Within SevenNet-0 (machine-learned potential), α-WSi2 is found to have an energy per atom referenced to the P6222 structure of -34.17 meV atom⁻¹. quartz-type GeO2 was studied in DFT (PBEsol) (remark: doubtful), where its energy per atom referenced to the P6222 structure equals -85.92 meV atom⁻¹. fluorite-type SnO2 (Fm-3m, #225) was studied in rigid-ion Morse (force field), where its energy per atom referenced to the P6222 structure equals -209.2 meV atom⁻¹.